First-principles data

Cu(111) with 25% of its top-layer atoms replaced by Zr
functional: r²SCAN+rVV10
remark: the added element's arrangement is assumed
d-band centre of top-layer Cu relative to the Fermi level: -3.36 eV
d-band centre of top-layer Zr relative to the Fermi level: 0.28 eV